{"compound": "AlBMo MAB phase", "method": "r2SCAN+rVV10", "crystallographic density Dx [g/cm³]": 6.43, "energy above the lowest-energy combination of other phases [meV atom⁻¹]": -44, "atomisation energy per atom [eV per atom]": 5.83, "total DOS at the Fermi energy [per eV per atom]": 0.22, "expt.": "density = 6.373 g/cm³"}
{"compound": "sodium hexabromoplatinate(IV)", "space_group": "P21/c", "method": "r2SCAN+rVV10", "crystallographic density Dx [g/cm³]": 5.00, "energy above the lowest-energy combination of other phases [meV atom⁻¹]": -34, "atomisation energy per atom [eV per atom]": 2.93}
{"compound": "Cs2KCuO2", "space_group": "P42/mnm", "method": "r2SCAN+rVV10", "crystallographic density Dx [g/cm³]": 4.40, "energy above the lowest-energy combination of other phases [meV atom⁻¹]": 50, "atomisation energy per atom [eV per atom]": 3.22}
{"compound": "magnesium phosphide", "space_group": "R-3c", "method": "r2SCAN+rVV10", "crystallographic density Dx [g/cm³]": 2.17, "energy above the lowest-energy combination of other phases [meV atom⁻¹]": 69, "atomisation energy per atom [eV per atom]": 3.25, "expt.": "Mg3P2 (Ia-3): density = 2.055 g/cm³"}
{"compound": "CsPS2Se2Sr", "space_group": "Pnma", "method": "r2SCAN+rVV10", "crystallographic density Dx [g/cm³]": 3.77, "atomisation energy per atom [eV per atom]": 3.86}
{"compound": "PW3", "space_group": "I-42m", "method": "r2SCAN meta-GGA", "crystallographic density Dx [g/cm³]": 16.63, "energy above the lowest-energy combination of other phases [meV atom⁻¹]": 104, "atomisation energy per atom [eV per atom]": 6.93, "total DOS at the Fermi energy [per eV per atom]": 0.57}
{"compound": "F6I2W", "space_group": "C2/m", "method": "optB86b-vdW", "crystallographic density Dx [g/cm³]": 4.49, "energy above the lowest-energy combination of other phases [meV atom⁻¹]": 33, "total DOS at the Fermi energy [per eV per atom]": 0.02}
{"compound": "Hg5O2", "space_group": "P-1", "method": "rVV10", "crystallographic density Dx [g/cm³]": 11.62, "total DOS at the Fermi energy [per eV per atom]": 0.04}
{"compound": "LiZr2Pb", "space_group": "F-43m", "method": "r2SCAN meta-GGA", "crystallographic density Dx [g/cm³]": 7.27, "atomisation energy per atom [eV per atom]": 3.86, "total DOS at the Fermi energy [per eV per atom]": 0.68}
{"compound": "Ba2ZnP2", "space_group": "Ibam", "method": "r2SCAN meta-GGA", "crystallographic density Dx [g/cm³]": 4.65, "energy above the lowest-energy combination of other phases [meV atom⁻¹]": -53, "atomisation energy per atom [eV per atom]": 3.57}
{"compound": "AsGe2S2", "space_group": "C2/m", "method": "r2SCAN+D4", "crystallographic density Dx [g/cm³]": 3.85, "energy above the lowest-energy combination of other phases [meV atom⁻¹]": 48}
{"compound": "Li2TlSb", "space_group": "Fm-3m", "method": "r2SCAN+rVV10", "crystallographic density Dx [g/cm³]": 6.57, "energy above the lowest-energy combination of other phases [meV atom⁻¹]": 33, "atomisation energy per atom [eV per atom]": 2.56}
{"compound": "Zr2Sn", "space_group": "P63/mmc", "method": "r2SCAN meta-GGA", "crystallographic density Dx [g/cm³]": 7.55, "atomisation energy per atom [eV per atom]": 5.41, "total DOS at the Fermi energy [per eV per atom]": 0.242}
{"compound": "HfTiO4", "space_group": "P21/c", "method": "r2SCAN meta-GGA", "crystallographic density Dx [g/cm³]": 7.16, "energy above the lowest-energy combination of other phases [meV atom⁻¹]": 28, "atomisation energy per atom [eV per atom]": 7.27, "expt.": "HfTiO4 (Pbcn): density = 7.21 g/cm³"}
{"compound": "Nb2MoB", "space_group": "Cmcm", "method": "r2SCAN meta-GGA", "crystallographic density Dx [g/cm³]": 8.58, "energy above the lowest-energy combination of other phases [meV atom⁻¹]": 49, "total DOS at the Fermi energy [per eV per atom]": 0.46}
{"compound": "metatitanic acid", "space_group": "Imm2", "method": "r2SCAN+rVV10", "crystallographic density Dx [g/cm³]": 3.09, "atomisation energy per atom [eV per atom]": 5.14}
{"compound": "CZr3", "space_group": "P63/mmc", "method": "r2SCAN meta-GGA", "crystallographic density Dx [g/cm³]": 6.30, "energy above the lowest-energy combination of other phases [meV atom⁻¹]": 53, "atomisation energy per atom [eV per atom]": 6.67, "total DOS at the Fermi energy [per eV per atom]": 0.50}
{"compound": "Cu4Li2Na2S5", "space_group": "R-3m", "method": "r2SCAN+rVV10", "crystallographic density Dx [g/cm³]": 3.75, "energy above the lowest-energy combination of other phases [meV atom⁻¹]": 10, "atomisation energy per atom [eV per atom]": 3.71, "total DOS at the Fermi energy [per eV per atom]": 0.48}
{"compound": "KMoO6V", "space_group": "Cc", "method": "DFT (PBEsol)", "crystallographic density Dx [g/cm³]": 3.55}
{"compound": "thorium monoarsenide", "space_group": "Fm-3m", "method": "r2SCAN meta-GGA", "crystallographic density Dx [g/cm³]": 9.38, "energy above the lowest-energy combination of other phases [meV atom⁻¹]": -232, "atomisation energy per atom [eV per atom]": 6.01, "total DOS at the Fermi energy [per eV per atom]": 0.65}
{"compound": "Au4In2Rb", "space_group": "I4/mcm", "method": "r2SCAN+rVV10", "crystallographic density Dx [g/cm³]": 11.31, "energy above the lowest-energy combination of other phases [meV atom⁻¹]": -10, "atomisation energy per atom [eV per atom]": 3.34, "total DOS at the Fermi energy [per eV per atom]": 0.27}
{"compound": "GeK3Rh", "space_group": "P4/nmm", "method": "r2SCAN meta-GGA", "crystallographic density Dx [g/cm³]": 2.16, "energy above the lowest-energy combination of other phases [meV atom⁻¹]": 20, "atomisation energy per atom [eV per atom]": 2.64, "total DOS at the Fermi energy [per eV per atom]": 0.46}
{"compound": "LaRh2Si", "space_group": "Cmcm", "method": "r2SCAN meta-GGA", "crystallographic density Dx [g/cm³]": 8.22, "energy above the lowest-energy combination of other phases [meV atom⁻¹]": -30, "atomisation energy per atom [eV per atom]": 5.94, "total DOS at the Fermi energy [per eV per atom]": 0.40}
{"compound": "MgSn2F6", "space_group": "P3m1", "method": "r2SCAN+rVV10", "crystallographic density Dx [g/cm³]": 4.73, "energy above the lowest-energy combination of other phases [meV atom⁻¹]": 31, "atomisation energy per atom [eV per atom]": 4.45}